Simulation summary

Compound	Symmetry	Case	Theory	Remark	Result
the (110) surface of zinc blende (F-43m) GaN	-	with water at a chemical potential of -1.5 eV from a free molecule's energy at 0 K, lowest termination found	r2SCAN+rVV10	this method missed its lab check	γs 1.34 J/m^2
tetragonal germanium dioxide	-	Pt interstitial defect	r²SCAN	the spin is unsure; a lower state may be missing	on-site magnetic moment of Pt in the +1 charge state, integrated over the PAW sphere 0.60 Bohr magnetons
polar orthorhombic hafnium oxide	Pca21, No. 29	N–Sc defect pair (N_O–Sc_Hf), charge +3, spin 1/2, on the O site with 3 Hf at a mean 2.10 Å, about C1 symmetry, nucleus: O with 1 N at 1.34 Å, 1 Sc at 2.14 Å and 2 Hf at 2.36 to 2.81 Å, 1.34 Å from the atom with the most spin	DD-PBE0 on HSE06 geometries	the electron may be partly the host's own	¹⁷O isotropic hyperfine coupling constant -18.2 MHz; A_dip(¹⁷O) (A∥ = A_iso + 2A_dip) -35.3 MHz; eQV_zz/h at the ¹⁷O nucleus -12.1 MHz; N↑ − N↓ in the atom's Voronoi cell 0.192 electrons
the gas-phase dissociative ionization e⁻ + Y(NMe2)2(OH) → Y(NMe2)(OH)⁺ + NMe2 + 2 e⁻	-	-	CCSD(T)//ωB97X-D3(BJ)	not checked against measurements	0 K thermochemical limit for the reaction 8.97 eV
amorphous In-Ga-Zn oxide (In:Ga:Zn = 2:1:1)	-	O atom (bonded to 3 In and 1 Zn; to 3 In without the defect; 2.57 Å from the defect) at an O vacancy with one H 2.6 Å away (charge -1; as H on metal; the missing O was bonded to 1 In, 1 Ga and 2 Zn; the metals nearest to the vacant site are Ga at 1.6 Å, In at 1.7 Å, Zn at 2.2 Å, Zn at 2.3 Å and Zn at 3.6 Å)	HSE06 on r2SCAN geometries	such values missed their lab check; a learned potential made the glass; metals trap two of the electrons, and in HSE06 such forms are almost never as stable as charge +1	C_Q(¹⁷O) 4.21 MHz
alpha-cristobalite SiO2(101) with mixed OSiMe3/OH termination (2.4 and 2.4 groups/nm², respectively)	-	band of the umbrella of CH3 bonded to Si (the higher in wavenumber of 2 such; 2 modes per cell) at the reacting site after the step O-H* + HfCl4 → O-HfCl3* + HCl, 1.6 nm² surface cell	rev-vdW-DF2	such values missed their lab check in r2SCAN+rVV10; one of several forms of this termination; the product may have lower forms	harmonic band position averaged over modes with intensities as weights 1240 cm^-1
a-Si2N2O (1.7 NH2 nm⁻², 3.4 OH nm⁻², 3.4 NH nm⁻²)	-	etch step (*N)(*O)2Si(NH2) + HF(g) → (*N)(*O)SiF(NH2) + *OH (HF breaking the Si-O back bond, with a neighbouring group of the surface as the proton's relay), central Si with r(Si–O) = 1.63, 1.64 Å and r(Si–N) = 1.71, 1.72 Å before reaction, scissile bond 1.63 Å, A_cell = 1.18 nm²	HSE06-D3(BJ)//r2SCAN+rVV10	one patch of a glass that a learned potential made; one site of one small amorphous model; the surface is metastable, as it has a lower form	calculated gap between the highest occupied and lowest unoccupied levels of the thin slab before reaction, including surface states 5.19 eV; HOMO level of the slab before the etch step (E_vac = 0) -6.25 eV; E_LUMO − E_vac of the slab before reaction -1.06 eV
the reaction NH3* + Cl* → NH2* + HCl* on Rh(211) precovered with 5.6 Cl per nm²	-	1.07 nm² cell	harmonic transition-state theory on r2SCAN+rVV10//rev-vdW-DF2	the same calculation in rev-vdW-DF2 missed its lab check on clean surfaces' barriers; the layer rearranges into a higher form than its reference, and a lower one may exist; the slab's lower magnetic state isn't used	lg(kf/s⁻¹) at 200 °C, site-normalised, unit coverages -4.7; lg(kf/s⁻¹) at 300 °C, site-normalised, unit coverages -1.7; lg(kf/s⁻¹) at 400 °C, site-normalised, unit coverages 0.4; common logarithm of the rate constant of the back reaction in s⁻¹ per site, at 300 °C and unit coverages 8.3